DFT results

At the r²SCAN level, a Cl dopant on a Sb site in zincblende GaSb (space group F-43m) (charge state +2) (remark: rough, as an atom is too loosely held to be harmonic) shows a minimum principal value of the onsite force-constant tensor Φ<sub>ii</sub> of the chlorine atom of 0.9 eV/Å², an intermediate principal value of the onsite force-constant tensor Φ<sub>ii</sub> of the chlorine atom of 1.3 eV/Å² and an on-site force constant of Cl along the stiffest direction of 1.5 eV/Å².